Task: estimate the PBEsol on r2SCAN geometries result for a substitutional Ag impurity at the Ni site (AgNi) in NiSi2 (space group No. 225) (element-rich limits at μi = μi(pure element) or where a vacancy formation energy reaches zero, other compounds neglected) (remark: not checked against measurements).
Answer: Ag impurity formation energy in the Ni-rich limit, referenced to bulk Ag 3.51 eV and Ag impurity formation energy in the Si-rich limit, referenced to bulk Ag 2.15 eV

Q: What does HSE06 on r2SCAN geometries give for an additional molybdenum atom in the amorphous Sc2O3 matrix (q = 0, average of the lowest-energy sites of the cells) (remark: not checked against measurements; a learned potential made the glass)?
A: The E_sol vs. isolated Mo atom is -1.18 eV.